Relaxed structures from a DFT study of a Ge vacancy near the interface of GeO2 on Ge(001)

They can include metastable forms and reference structures, such as a clean host or a free molecule. Learned potentials proposed many of the starting structures, and made any amorphous part.

A periodic cell (Ge123H6O63, charge +1, net moment 1 μB), relaxed in r2SCAN:
192
Lattice="11.3532 0 0 0 11.3532 0 0.4811 -0.3806 28.5721" pbc="T T T"
H 4.363 9.383 0.003
O 5.823 0.827 0.526
O 8.088 2.717 0.566
O 8.728 8.217 0.783
Ge 4.6 3.607 0.883
O 2.964 2.89 1.025
Ge 7.176 7.391 1.011
H 0.206 5.409 1.057
Ge 10.505 4.307 1.226
O 7.695 5.654 1.196
Ge 2.009 7.545 1.248
Ge 9.809 9.572 1.208
Ge 1.967 1.481 1.418
O 4.217 5.258 1.44
Ge 3.881 9.182 1.42
Ge 7.182 1.492 1.491
Ge 0.18 2.585 2.612
Ge 2.958 5.743 2.613
Ge 0.174 8.469 2.587
Ge 8.61 11.206 2.584
Ge 8.788 5.273 2.66
Ge 3.076 11.106 2.705
Ge 5.726 8.329 2.762
Ge 5.798 2.713 2.977
Ge 10.041 1.254 4.049
Ge 1.567 4.144 3.971
Ge 10.075 6.992 3.97
Ge 7.183 9.837 4.062
Ge 1.513 9.859 4.134
Ge 4.381 1.198 4.215
Ge 7.266 4.142 4.232
Ge 4.394 6.912 4.226
Ge 0.147 5.557 5.433
Ge 8.651 8.403 5.442
Ge 2.936 2.716 5.496
Ge 2.962 8.415 5.549
Ge 0.102 11.252 5.548
Ge 8.691 2.668 5.566
Ge 5.838 5.554 5.632
Ge 5.845 11.195 5.61
Ge 10.121 4.139 6.93
Ge 1.545 6.952 6.932
Ge 10.048 9.795 6.944
Ge 1.531 1.324 6.951
Ge 7.267 1.268 7.002
Ge 4.394 4.085 6.967
Ge 7.27 7.021 6.955
Ge 4.392 9.797 6.998
Ge 8.681 5.568 8.336
Ge 2.968 -0.099 8.359
Ge 0.154 2.73 8.398
Ge 5.826 2.687 8.395
Ge 2.976 5.537 8.375
Ge 5.837 8.392 8.406
Ge 11.484 8.373 8.36
Ge 8.669 11.204 8.423
Ge 4.386 1.286 9.81
Ge 10.104 1.294 9.819
Ge 1.575 4.123 9.84
Ge 7.261 4.155 9.764
Ge 4.416 6.955 9.807
Ge 10.069 6.961 9.807
Ge 1.573 9.801 9.765
Ge 7.232 9.809 9.856
Ge 5.771 -0.131 11.246
Ge 11.54 -0.148 11.213
Ge 8.686 2.762 11.192
Ge 5.833 5.524 11.225
Ge 11.494 5.552 11.232
Ge 3.007 8.411 11.207
Ge 3.01 2.705 11.266
Ge 8.66 8.374 11.256
Ge 7.198 1.377 12.543
Ge 1.585 6.986 12.603
Ge 10.127 9.798 12.64
Ge 1.618 1.228 12.671
Ge 4.422 4.136 12.698
Ge 10.1 4.135 12.689
Ge 7.219 6.948 12.668
Ge 4.376 9.807 12.725
Ge 8.626 -0.052 13.858
Ge 11.567 2.66 14.044
Ge 5.851 2.708 14.115
Ge 2.967 5.582 14.059
Ge 8.67 5.584 14.103
Ge 5.779 8.344 14.114
Ge 11.589 8.378 14.087
Ge 2.987 -0.144 14.238
Ge 10.065 1.229 15.348
Ge 7.319 9.835 15.285
Ge 1.633 4.084 15.466
Ge 7.262 4.16 15.533
Ge 10.176 6.952 15.503
Ge 4.522 1.238 15.616
Ge 4.267 7.002 15.602
Ge 1.56 9.751 15.715
Ge 9.177 8.925 16.55
Ge 8.959 2.885 16.748
Ge 10.896 10.755 16.717
Ge 11.358 5.264 16.835
Ge 3.348 2.998 16.908
Ge 5.639 5.443 16.865
Ge 6.034 11.107 16.872
O 10.109 4.097 17.296
Ge 2.964 8.382 17.296
O 4.511 4.215 17.506
H 6.927 0.615 17.765
H 0.602 5.677 18.16
O 6.361 6.433 18.165
O 8.437 8.779 18.169
O 10.834 0.147 18.35
O 8.484 2.183 18.314
O 2.603 2.391 18.407
Ge 4.733 9.704 18.394
O 2.139 7.418 18.624
O 3.99 11.072 19.261
O 10.723 7.468 19.378
O 6.787 3.939 19.578
Ge 6.383 7.2 19.741
Ge 9.23 8.369 19.668
O 5.545 8.738 19.66
O 1.14 9.729 19.702
Ge 8.307 3.07 19.797
Ge 0.998 7.991 19.839
Ge 11.1 10.774 19.907
Ge 2.675 2.932 20.063
O 9.694 4.054 20.172
O 3.865 4.191 20.279
O 1.159 3.698 20.428
O 7.991 7.43 20.442
O 9.736 9.831 20.507
Ge 5.527 4.413 20.722
Ge 4.074 0.208 20.917
O 5.66 6.138 20.95
O 11.539 0.694 20.997
O 8.131 1.957 21.136
O 3.031 1.597 21.153
O 5.724 0.619 21.341
Ge 11.021 3.898 21.295
O 1.277 7.611 21.53
O 3.639 10.202 21.914
Ge 6.659 1.895 22.067
O 10.997 5.399 22.145
O 5.828 3.443 22.16
Ge 11.139 1.084 22.649
O 10.733 2.775 22.598
Ge 0.516 6.711 22.836
O 5.902 8.459 22.818
O 9.872 0.043 23.192
Ge 4.539 9.51 23.231
O 7.088 1.527 23.706
O 10.544 7.452 23.759
O 1.057 0.943 23.85
H 3.355 3.277 23.861
O 7.797 6.394 23.92
O 4.769 6.154 24.015
O 1.785 6.279 23.956
Ge 6.221 7.176 23.995
O 2.451 3.509 24.105
O 3.321 8.632 24.108
O 5.09 10.843 24.234
Ge 3.282 6.95 24.581
Ge 6.637 0.147 24.656
O 7.942 10.327 24.734
Ge 9.328 6.725 24.791
Ge 9.564 -0.311 24.884
Ge 1.621 2.213 24.918
O 10.701 9.821 25.375
O 9.958 5.222 25.503
O 6.063 8.027 25.535
H 9.573 0.901 25.796
O 11.567 2.873 25.761
O 2.782 1.395 25.945
O 8.886 7.8 26.114
O 6.513 0.834 26.269
O 3.232 6.861 26.33
Ge 11.135 4.399 26.5
O 1.863 9.961 26.538
Ge 7.284 8.144 26.755
Ge 11.582 9.378 26.796
O 11.799 7.642 26.884
Ge 2.715 0.038 27.034
O 1.259 5.075 27.097
Ge 1.864 6.714 27.422
O 4.321 10.829 27.418
Ge 6.041 -0.258 27.541
O 7.106 9.691 27.561
O 10.232 3.982 28.046
O 6.939 6.935 27.978
Ge 8.199 3.785 28.115
O 10.767 9.947 28.243
O 1.815 0.537 28.446

A periodic cell (Ge123H6O63), relaxed in r2SCAN:
192
Lattice="11.3532 0 0 0 11.3532 0 0.4811 -0.3806 28.5721" pbc="T T T"
O 7.787 2.634 0.132
Ge 8.777 4.072 0.124
O 5.244 4.564 0.153
O 5.819 0.649 0.558
O 8.792 8.224 0.718
O 3.162 2.706 0.808
Ge 7.305 7.29 0.973
Ge 4.061 9.241 0.984
H 0.113 5.307 1.186
O 8.023 5.564 1.205
Ge 2.123 7.494 1.174
Ge 9.861 9.569 1.203
Ge 7.145 1.513 1.376
Ge 2.126 1.42 1.48
Ge 4.261 3.936 1.491
Ge 10.6 4.134 1.638
Ge 0.264 8.426 2.539
Ge 8.639 11.243 2.545
Ge 2.926 5.609 2.625
Ge 5.73 8.338 2.647
Ge 3.256 10.974 2.678
Ge 0.405 2.477 2.864
Ge 5.814 2.754 2.932
Ge 8.907 5.295 2.927
Ge 7.22 9.808 4.011
Ge 10.094 1.18 4.11
Ge 4.451 6.856 4.121
Ge 10.172 7.068 4.061
Ge 1.591 9.832 4.095
Ge 4.454 1.179 4.203
Ge 1.632 4.151 4.175
Ge 7.278 4.102 4.298
Ge 0.159 5.556 5.54
Ge 3.016 8.35 5.489
Ge 8.688 8.44 5.469
Ge 8.734 2.631 5.593
Ge 3.048 2.685 5.569
Ge 5.843 5.531 5.64
Ge 0.156 11.167 5.569
Ge 5.892 11.163 5.592
Ge 7.295 7.008 6.943
Ge 7.308 1.224 7.016
Ge 1.576 1.284 6.954
Ge 4.456 4.071 7.035
Ge 10.129 4.112 6.978
Ge 1.613 6.946 6.965
Ge 4.427 9.752 6.962
Ge 10.095 9.771 7.001
Ge 0.197 2.7 8.407
Ge 5.888 2.655 8.426
Ge 3.017 5.52 8.414
Ge 8.69 5.554 8.354
Ge 0.183 8.347 8.394
Ge 5.865 8.374 8.403
Ge 3.008 11.207 8.351
Ge 8.711 11.191 8.455
Ge 4.416 1.253 9.807
Ge 10.143 1.282 9.843
Ge 7.295 4.137 9.795
Ge 4.455 6.947 9.829
Ge 10.102 6.935 9.819
Ge 1.613 9.786 9.79
Ge 1.603 4.105 9.855
Ge 7.259 9.787 9.862
Ge 8.73 2.756 11.214
Ge 5.862 5.51 11.244
Ge 3.039 8.397 11.229
Ge 0.221 11.191 11.233
Ge 3.04 2.68 11.265
Ge 11.518 5.529 11.251
Ge 8.69 8.356 11.258
Ge 5.798 11.201 11.252
Ge 7.225 1.364 12.54
Ge 1.606 6.976 12.618
Ge 10.149 9.78 12.649
Ge 1.644 1.224 12.684
Ge 4.443 4.119 12.702
Ge 10.129 4.126 12.717
Ge 7.253 6.936 12.679
Ge 4.402 9.798 12.739
Ge 8.643 -0.067 13.859
Ge 0.238 2.651 14.064
Ge 5.88 2.696 14.11
Ge 2.986 5.566 14.064
Ge 8.698 5.579 14.123
Ge 5.808 8.335 14.116
Ge 0.249 8.366 14.107
Ge 3.011 -0.145 14.241
Ge 10.073 1.219 15.349
Ge 7.333 9.831 15.295
Ge 1.649 4.083 15.483
Ge 7.278 4.152 15.534
Ge 10.192 6.944 15.54
Ge 4.551 1.234 15.613
Ge 4.293 6.998 15.592
Ge 1.571 9.768 15.712
Ge 9.186 8.927 16.567
Ge 10.901 10.761 16.731
Ge 8.959 2.866 16.754
Ge 3.376 2.994 16.893
Ge 11.369 5.244 16.866
Ge 5.657 5.438 16.863
Ge 6.045 11.103 16.886
O 10.136 4.051 17.302
Ge 2.984 8.398 17.252
O 4.514 4.228 17.508
H 6.943 0.607 17.774
H 0.597 5.633 18.206
O 6.407 6.411 18.162
O 8.415 8.821 18.177
O 10.781 0.185 18.349
O 8.436 2.16 18.305
O 2.657 2.345 18.382
Ge 4.729 9.704 18.397
O 2.118 7.446 18.553
O 10.712 7.524 19.31
O 3.95 11.029 19.289
O 6.695 3.882 19.557
O 5.53 8.714 19.65
O 1.117 9.787 19.616
Ge 6.388 7.19 19.733
Ge 9.219 8.399 19.669
Ge 8.224 3.031 19.793
Ge 0.991 8.048 19.763
Ge 11.077 10.814 19.906
Ge 2.635 2.927 20.025
O 9.597 4.034 20.139
O 1.073 3.641 20.272
O 3.788 4.219 20.277
O 7.989 7.442 20.44
O 9.73 9.851 20.519
Ge 5.461 4.404 20.707
Ge 3.996 0.192 20.94
O 5.652 6.127 20.932
O 11.518 0.72 21.004
O 2.982 1.608 21.132
O 8.045 1.937 21.146
Ge 10.982 3.935 21.198
O 5.646 0.59 21.372
O 1.305 7.695 21.445
O 10.987 5.527 21.842
O 3.496 10.23 21.968
Ge 6.571 1.885 22.082
O 5.748 3.438 22.147
O 10.765 2.865 22.555
Ge 11.165 1.168 22.657
Ge 0.415 6.811 22.684
O 5.742 8.488 22.813
O 9.873 0.176 23.226
Ge 4.388 9.516 23.285
O 10.371 7.669 23.371
O 6.952 1.546 23.734
O 7.672 6.446 23.667
O 1.152 1.038 23.778
O 4.617 6.127 23.899
O 1.611 6.319 23.856
Ge 6.076 7.144 23.908
H 3.452 3.384 24.043
O 2.522 3.603 24.175
O 3.215 8.603 24.19
O 4.986 10.832 24.277
Ge 9.233 6.845 24.445
Ge 3.13 6.883 24.532
O 7.882 10.344 24.618
Ge 6.549 0.132 24.665
O 10.191 5.403 24.775
Ge 9.48 -0.266 24.879
Ge 1.62 2.3 24.91
O 10.584 9.839 25.373
O 5.978 7.838 25.528
O 11.469 2.937 25.566
H 9.424 0.907 25.839
O 8.824 7.726 25.911
O 2.702 1.531 26.053
Ge 10.851 4.493 26.107
O 6.467 0.76 26.295
O 3.045 6.574 26.253
O 1.765 10.149 26.416
Ge 7.266 8.025 26.679
O 11.797 7.726 26.777
Ge 11.555 9.45 26.756
O 9.376 4.201 27.04
Ge 2.672 0.118 27.079
O 0.768 5.097 27.147
Ge 1.68 6.611 27.393
O 7.06 9.589 27.445
O 4.255 10.789 27.383
Ge 5.986 -0.358 27.543
O 7.075 6.811 27.93
H 5.243 4.685 28.058
O 10.792 9.98 28.244
O 1.824 0.489 28.562

A periodic cell (Ge123H6O63), relaxed in r2SCAN:
192
Lattice="11.3532 0 0 0 11.3532 0 0.4811 -0.3806 28.5721" pbc="T T T"
H 4.361 9.408 0.043
O 7.987 2.715 0.535
O 5.74 0.79 0.568
Ge 4.55 3.709 0.581
O 2.962 2.819 0.76
O 8.712 8.234 0.804
Ge 7.159 7.409 1.032
H 0.178 5.437 1.089
Ge 10.483 4.325 1.24
O 3.987 5.321 1.191
O 7.653 5.671 1.225
Ge 9.751 9.634 1.21
Ge 1.974 7.602 1.276
Ge 2.009 1.497 1.397
Ge 3.864 9.224 1.458
Ge 7.025 1.594 1.557
Ge 0.198 2.59 2.588
Ge 2.937 5.74 2.551
Ge 0.132 8.533 2.591
Ge 8.533 11.285 2.563
Ge 8.752 5.264 2.678
Ge 5.717 8.347 2.779
Ge 3.1 11.159 2.752
Ge 5.559 2.948 2.876
Ge 10.053 1.246 4.028
Ge 1.59 4.132 3.959
Ge 10.075 6.991 3.957
Ge 7.197 9.847 4.067
Ge 1.529 9.869 4.137
Ge 4.463 1.24 4.213
Ge 7.242 4.066 4.215
Ge 4.415 6.856 4.191
Ge 0.16 5.55 5.413
Ge 8.659 8.398 5.438
Ge 2.96 2.698 5.492
Ge 2.983 8.383 5.517
Ge 0.111 11.252 5.544
Ge 8.71 2.661 5.551
Ge 5.874 5.528 5.62
Ge 5.856 11.195 5.612
Ge 1.539 1.325 6.948
Ge 10.131 4.131 6.918
Ge 1.557 6.944 6.918
Ge 7.276 7.016 6.949
Ge 10.056 9.793 6.939
Ge 7.289 1.262 6.998
Ge 4.402 4.087 6.961
Ge 4.405 9.781 6.978
Ge 8.693 5.563 8.325
Ge 0.144 8.368 8.348
Ge 2.978 11.241 8.342
Ge 0.164 2.731 8.395
Ge 5.839 2.683 8.383
Ge 2.987 5.534 8.37
Ge 5.844 8.385 8.401
Ge 8.68 11.201 8.423
Ge 4.399 1.275 9.796
Ge 10.117 1.29 9.816
Ge 1.588 4.119 9.836
Ge 7.274 4.149 9.756
Ge 4.428 6.95 9.804
Ge 10.082 6.954 9.799
Ge 1.586 9.793 9.757
Ge 7.243 9.801 9.85
Ge 5.782 -0.137 11.24
Ge 8.698 2.757 11.187
Ge 5.846 5.517 11.218
Ge 11.506 5.547 11.229
Ge 3.019 8.405 11.203
Ge 8.672 8.368 11.249
Ge 0.201 11.199 11.207
Ge 3.024 2.695 11.257
Ge 7.21 1.371 12.538
Ge 1.596 6.983 12.602
Ge 10.14 9.792 12.634
Ge 1.63 1.222 12.667
Ge 4.436 4.128 12.692
Ge 10.111 4.13 12.686
Ge 7.231 6.941 12.663
Ge 4.387 9.802 12.721
Ge 8.64 -0.057 13.855
Ge 11.578 2.653 14.041
Ge 5.864 2.702 14.11
Ge 2.979 5.575 14.053
Ge 8.682 5.579 14.101
Ge 5.79 8.339 14.109
Ge 0.245 8.376 14.088
Ge 2.998 -0.15 14.236
Ge 7.334 9.828 15.281
Ge 10.076 1.223 15.351
Ge 1.644 4.078 15.463
Ge 7.274 4.153 15.531
Ge 10.185 6.947 15.504
Ge 4.534 1.234 15.611
Ge 4.277 6.997 15.6
Ge 1.57 9.749 15.719
Ge 9.19 8.922 16.553
Ge 10.907 10.754 16.729
Ge 8.971 2.88 16.753
Ge 11.371 5.259 16.832
Ge 3.361 2.993 16.904
Ge 5.651 5.437 16.86
Ge 6.047 11.103 16.864
O 10.125 4.09 17.301
Ge 2.973 8.377 17.299
O 4.522 4.212 17.506
H 6.939 0.607 17.763
H 0.617 5.675 18.157
O 6.381 6.423 18.161
O 8.447 8.784 18.174
O 8.495 2.177 18.32
O 10.836 0.147 18.364
O 2.617 2.383 18.403
Ge 4.748 9.7 18.387
O 2.152 7.426 18.641
O 4.01 11.067 19.257
O 10.736 7.477 19.375
O 6.8 3.933 19.582
Ge 6.397 7.194 19.735
Ge 9.241 8.371 19.671
O 5.563 8.733 19.653
O 1.147 9.74 19.713
Ge 8.318 3.061 19.805
Ge 1.008 8.002 19.851
Ge 11.105 10.781 19.925
Ge 2.688 2.92 20.061
O 9.709 4.043 20.17
O 3.878 4.177 20.279
O 1.172 3.687 20.422
O 8.004 7.422 20.439
O 9.741 9.83 20.519
Ge 5.539 4.408 20.723
Ge 4.09 0.199 20.916
O 5.665 6.136 20.94
O 11.537 0.696 21.022
O 3.037 1.581 21.147
O 8.142 1.96 21.154
O 5.737 0.632 21.328
Ge 11.038 3.899 21.293
O 1.273 7.636 21.547
O 3.66 10.186 21.903
Ge 6.666 1.897 22.082
O 11.015 5.417 22.107
O 5.843 3.45 22.166
O 10.758 2.793 22.609
Ge 11.151 1.098 22.678
Ge 0.519 6.715 22.845
O 5.908 8.45 22.831
O 9.866 0.078 23.216
Ge 4.546 9.506 23.238
O 7.073 1.539 23.726
O 10.538 7.437 23.764
O 1.071 0.956 23.875
O 1.796 6.273 23.95
O 7.796 6.389 23.94
H 3.408 3.279 24.029
O 4.769 6.156 24.039
Ge 6.224 7.176 24.021
O 3.322 8.631 24.107
O 2.48 3.494 24.18
O 5.087 10.863 24.21
Ge 3.279 6.954 24.602
Ge 6.625 0.156 24.68
O 7.929 10.335 24.726
Ge 9.329 6.717 24.816
Ge 9.552 -0.312 24.902
Ge 1.619 2.207 24.98
O 10.677 9.802 25.36
O 9.967 5.217 25.512
O 6.066 8.041 25.548
H 9.561 0.885 25.834
O 11.547 2.873 25.78
O 2.744 1.388 26.036
O 8.882 7.8 26.127
O 6.507 0.835 26.294
O 3.217 6.873 26.345
Ge 11.126 4.396 26.541
O 1.828 9.949 26.48
Ge 7.284 8.155 26.776
Ge 11.557 9.363 26.79
O 11.782 7.629 26.881
Ge 2.706 -0.022 27.064
O 1.261 5.078 27.105
O 4.331 10.744 27.313
Ge 1.854 6.72 27.451
Ge 6.024 -0.262 27.566
O 7.126 9.71 27.562
O 6.93 6.946 27.992
Ge 8.113 3.788 28.108
O 10.226 3.975 28.068
O 10.72 9.947 28.214
O 1.828 0.326 28.529

A periodic cell (Ge123H6O63, charge -4), relaxed in r2SCAN:
192
Lattice="11.3532 0 0 0 11.3532 0 0.4811 -0.3806 28.5721" pbc="T T T"
H 5.524 5.437 0
O 9.102 7.963 0.522
O 5.684 1.039 0.629
O 3.132 2.873 0.838
H 11.346 5.416 1.23
Ge 9.828 9.49 1.177
Ge 1.955 7.425 1.315
Ge 3.969 8.937 1.335
Ge 7.213 1.639 1.362
Ge 1.971 1.669 1.447
Ge 4.29 4.07 1.469
Ge 10.286 4.446 1.771
Ge 6.034 8.044 2.542
Ge 3.166 11.137 2.512
Ge 8.524 11.18 2.529
Ge 8.459 5.84 2.667
Ge 0.173 8.451 2.683
Ge 0.228 2.72 2.834
Ge 2.971 5.659 2.752
Ge 5.925 2.949 2.934
Ge 10.054 1.217 4.035
Ge 7.106 9.78 4.047
Ge 4.506 1.275 4.083
Ge 10.084 7.001 4.12
Ge 1.62 9.916 4.064
Ge 1.593 4.216 4.209
Ge 4.482 7.024 4.165
Ge 7.394 4.324 4.29
Ge 3.071 2.745 5.516
Ge 8.722 2.709 5.543
Ge 3.014 8.444 5.513
Ge 8.702 8.509 5.482
Ge 0.166 11.265 5.523
Ge 0.172 5.651 5.594
Ge 5.896 11.272 5.571
Ge 5.844 5.613 5.652
Ge 1.601 1.359 6.928
Ge 7.315 1.324 6.996
Ge 4.465 4.143 7.018
Ge 10.139 4.158 6.966
Ge 1.634 7.04 6.99
Ge 7.31 7.082 6.959
Ge 10.121 9.848 6.979
Ge 4.443 9.856 6.959
Ge 3.024 -0.065 8.355
Ge 8.729 -0.078 8.423
Ge 5.907 2.742 8.417
Ge 0.226 2.776 8.396
Ge 3.044 5.601 8.409
Ge 8.716 5.618 8.353
Ge 0.207 8.437 8.399
Ge 5.89 8.462 8.401
Ge 4.452 1.328 9.801
Ge 10.17 1.347 9.824
Ge 1.638 4.187 9.842
Ge 7.32 4.207 9.795
Ge 4.494 7.018 9.824
Ge 10.151 7.003 9.804
Ge 1.639 9.865 9.804
Ge 7.305 9.861 9.853
Ge 0.243 -0.078 11.242
Ge 5.832 -0.093 11.244
Ge 3.078 2.761 11.247
Ge 8.763 2.816 11.204
Ge 0.213 5.606 11.248
Ge 5.907 5.584 11.247
Ge 8.755 8.425 11.24
Ge 3.086 8.47 11.227
Ge 7.276 1.406 12.538
Ge 1.666 7.04 12.62
Ge 7.332 7.006 12.645
Ge 1.695 1.308 12.668
Ge 4.49 4.177 12.7
Ge 10.176 4.183 12.701
Ge 10.197 9.844 12.669
Ge 4.456 9.858 12.752
Ge 8.682 -0.007 13.9
Ge 0.291 2.724 14.06
Ge 5.929 2.729 14.105
Ge 8.74 5.62 14.1
Ge 3.094 5.666 14.068
Ge 5.888 8.357 14.085
Ge 0.349 8.465 14.116
Ge 2.988 -0.119 14.23
Ge 7.344 9.887 15.319
Ge 10.165 1.261 15.377
Ge 1.703 4.185 15.457
Ge 7.338 4.178 15.533
Ge 10.244 7.012 15.47
Ge 4.57 1.251 15.57
Ge 4.312 7.176 15.608
Ge 1.767 9.68 15.821
Ge 9.243 8.973 16.536
Ge 11.04 10.752 16.695
Ge 9.051 2.923 16.789
Ge 3.415 3.041 16.836
Ge 11.417 5.349 16.839
Ge 5.669 5.503 16.757
Ge 5.889 10.999 16.914
O 10.2 4.144 17.344
O 4.542 4.284 17.464
Ge 2.615 7.859 17.585
H 6.749 0.47 17.883
O 6.513 6.326 18.112
O 8.5 8.695 18.139
H 0.635 5.834 18.162
O 10.841 0.155 18.331
O 2.668 2.335 18.296
Ge 4.465 9.466 18.288
O 8.576 2.198 18.357
O 3.89 10.876 19.256
O 6.698 3.816 19.529
O 2.239 7.347 19.453
O 5.547 8.687 19.524
Ge 6.358 7.157 19.643
O 10.709 7.517 19.636
Ge 9.181 8.378 19.708
Ge 8.247 3.03 19.842
O 1.024 9.813 19.9
Ge 10.964 10.834 19.925
Ge 2.586 2.785 19.975
O 1 3.469 20.217
O 3.77 4.027 20.302
O 9.541 4.107 20.325
Ge 0.928 8.092 20.261
O 7.916 7.431 20.443
O 9.551 9.926 20.471
Ge 5.439 4.363 20.639
O 5.542 6.09 20.794
Ge 3.952 0.06 20.885
O 11.229 0.818 20.998
O 2.791 1.372 20.994
O 8.011 1.903 21.169
Ge 11.021 3.926 21.242
O 5.55 0.657 21.305
O 11.392 5.507 21.825
O 0.929 8.069 22.021
O 3.599 10.09 21.98
Ge 6.506 1.892 22.07
O 5.829 3.511 22.132
O 10.771 2.904 22.64
Ge 11.099 1.187 22.692
Ge 11.657 6.766 22.982
O 5.758 8.403 23.183
O 9.838 0.223 23.365
O 3.319 2.796 23.444
Ge 4.367 9.465 23.411
O 1.166 0.979 23.709
O 6.848 1.536 23.729
O 10.145 7.345 23.672
H 3.861 3.513 23.797
O 1.528 6.273 24.142
O 4.529 6.111 24.191
O 7.49 6.317 24.254
O 3.109 8.609 24.278
Ge 5.963 7.154 24.427
O 4.889 10.844 24.361
Ge 2.092 2.215 24.536
Ge 6.441 0.181 24.742
O 7.789 10.421 24.74
Ge 9.155 6.505 24.849
Ge 3.045 6.92 24.751
Ge 9.4 -0.243 25.004
O 1.109 3.576 24.98
O 10.02 4.983 24.951
O 10.426 9.778 25.473
O 2.895 1.558 25.937
O 5.601 7.979 25.925
H 9.412 0.912 25.984
Ge 11.225 4.234 25.991
O 6.292 0.913 26.324
O 9.035 7.351 26.363
O 1.64 10.397 26.36
O 3.023 6.61 26.47
O 0.563 7.846 26.785
Ge 11.536 9.535 26.789
O 10.405 2.952 26.851
Ge 2.586 0.299 27.095
O 0.602 5.21 27.246
Ge 1.61 6.638 27.543
O 6.695 9.762 27.643
O 4.095 10.932 27.621
Ge 5.819 -0.075 27.679
Ge 5.747 8.235 27.691
O 8.753 4.958 27.837
Ge 8.603 6.696 27.944
O 6.881 6.925 28.165
O 10.867 10.038 28.324
Ge 9.6 3.445 28.365
O 1.677 0.86 28.469
O 5.367 4.331 28.502
O 8.438 2.12 28.56
